DFT results

When the band of the rock of CH2 bonded to C and N (mixed with the rock of CH3 bonded to C; the lower in wavenumber of 2 such; 2 modes per cell) at the reacting site after the step Ge-H* + Hf(NEtMe)4 → Ge-Hf(NEtMe)3* + HNEtMe on Ge(100)-(2×1), with one H on each dimer atom (1.3 nm² cell) is calculated with rev-vdW-DF2 (remark: not checked against measurements; the product may have lower forms), the absolute IR intensity A per cell (E-field perpendicular to the surface) is 0.4 km/mol.
We ran transition-state theory on HSE06-D3(BJ)//r²SCAN+rVV10 on the reaction O-SiH2Me* + H2O → O-SiHMe(OH)* + H2 (co-reactant's ligand exchange; following O-H* + SiH3Me → O-SiH2Me* + H2; the grafted Si is bonded to one O of the surface) on α-cristobalite SiO2(101) with a single-silanol surface concentration of 4.9 × 10¹⁴ cm⁻² (simulation cell of area 1.63 nm²) (remark: r2SCAN+rVV10 missed its lab check on barriers) and found that its log10 of the rate constant (s⁻¹) for reaction from the adsorbed state at 300 °C is -0.7 and its log10 of the rate constant (s⁻¹) for reaction from the adsorbed state at 400 °C is 0.8.
We ran LAK on r²SCAN geometries on an O atom (bonded to 1 Ga and 2 Zn; 3.54 Å from the defect) at an O vacancy (charge 0; the missing O was bonded to 4 Zn; nearest metals Zn at 1.6 Å, Zn at 1.7 Å, Zn at 1.9 Å, Zn at 2.4 Å and Zn at 3.1 Å) in amorphous Ga-Zn-O with Ga:Zn = 1:5 (remark: such values missed their lab check; a learned potential made the glass) and found that its ¹⁷O quadrupolar coupling constant C_Q is 4.10 MHz.
We ran DD-PBE0 on HSE06 geometries on a nearest-neighbor Ti_{Hf}–S_{O} pair in monoclinic HfO2 [P2_1/c] (charge -2, spin 1, on the O site with 3 Hf at a mean 2.08 Å, about C1 symmetry, nucleus: Ti with 6 O at 2.16 to 2.31 Å and 1 S at 2.33 Å, part of the defect and with the most spin) (remark: transition-metal guests' couplings missed their lab check; the orbital term is left out, and may be large) and found that its dipolar hyperfine constant T for ⁴⁷Ti (A∥ = a_iso + 2T) is -2.93 MHz.